PBEsol predicts that Pb3SeTe2 (P-3m1) has a formation enthalpy of -0.42 eV atom⁻¹.

PET-OMAD-S (machine-learned potential) gives Ni3Ti-type TiPt₃ ((101̄0) plane strained biaxially by +1.5%) an energy difference ΔE with respect to the unstrained lattice of 8.796 meV per atom and a mean in-plane stress σ_∥ (positive = tensile) of 6.170 GPa.

PBEsol gives hexagonal intermetallic TiMnIr₆ (P6̄m2) a K_0 of 299 GPa.

r²SCAN predicts that Li3NbO4 (I-42m) (on the lattice of Li3VO4) (remark: doubtful) has a hole effective mass (harmonic mean over directions) of 2.536 m_e.

PBEsol+DMFT predicts that tetragonal ruthenium iron zinc carbide RuFe₂ZnC (P4/mmm) (+3.6% strain along the [001] axis, no transverse cell relaxation) has a largest local d moment surviving at long times in the paramagnet of 1.456 μB, a maximum equal-time d-shell moment of 2.120 μB and a mass enhancement m*/m of 3.973.

HSE06+D3 predicts that tetragonal antimonyl iodide (P4/nmm) has a volume of 23.3 Å³/atom.

HSE06 gives Ti6CoCu (I4/mmm) (remark: without LO-TO splitting) a top zone-centre optical mode of 289 cm^-1.

PBEsol gives MnNiP (P4/nmm) a volume of 11.0 Å³/atom.

LDA gives tetragonal intermetallic RuFe₃Ga₄ (P4/mmm) a net spin moment of 0.27 μB/atom.

N12 predicts that monoclinic C₂H₈ZnN₂O₄Te₂ (P2₁/c) (external pressure of 8 GPa) (remark: doubtful) has a hole effective mass (harmonic mean over directions) of 0.831 m_e.

r²SCAN predicts that a sheet of SnS2 (+1.2% biaxial strain in its plane) has an average nearest-neighbor distance ⟨d_NN⟩ of 2.587 Å, a separation of the outermost nuclei along the surface normal of 2.895 Å, a shortest Sn–X distance (X in the first shell) of 2.587 Å and a distance from Sn to its farthest first-shell neighbor of 2.587 Å.

BEEF-vdW predicts that cubic iridium silicide IrSi₂ (Fm3̄m) has a formation enthalpy of -0.43 eV atom⁻¹.

LDA gives FePt4Pd (P4/mmm) (spins parallel) a volume of 14.1 Å³/atom.

MACE-MPA-0 (machine-learned potential) gives ZrTiS4 (C2/m) a formation enthalpy of -1.26 eV atom⁻¹.

PBEsol predicts that tetragonal Cd₅OTe₄ (I4̄m2) (-2.4% [001] uniaxial strain) has a hole effective mass (harmonic mean over directions) of 0.762 m_e, an energy difference ΔE with respect to the unstrained lattice of 1.307 meV per atom and a uniaxial tensile stress (negative in compression) of -0.584 GPa.

r²SCAN predicts that trigonal intermetallic Pt₄Cu₃AgBi₈ (P3̄m1) has a unit-cell edge length a of 8.840 Å, a lattice constant c of 5.413 Å, a ρ_calc of 12.47 g cm⁻³ and an average nearest-neighbor distance ⟨d_NN⟩ of 2.770 Å.